{"formula": "C6Al2Cl10N2S4", "sg": "P-1", "case": "1.5 GPa", "xc": "rVV10", "orientationally averaged effective hole mass (harmonic average) [mₑ]": 2.838}
{"formula": "Cd6S5Te", "sg": "R3", "xc": "DFT-HSE06", "calculated lowest direct bandgap [eV]": 1.888}
{"formula": "Ta2Co9Ni", "sg": "P4/mmm", "xc": "SevenNet-0 (machine-learned potential)", "G_H [GPa]": 66.61, "Young's modulus (Voigt–Reuss–Hill average) [GPa]": 180.5, "elastic modulus C11 [GPa]": 270.8, "elastic modulus C12 [GPa]": 191.8, "elastic modulus C13 [GPa]": 174.5, "elastic modulus C33 [GPa]": 246.4}
{"formula": "PtSn4", "sg": "Ccce", "xc": "r2SCAN+D3(BJ)", "mean density of states in a window of roughly ±0.2 eV centred on E_F [states/eV per atom]": 0.277}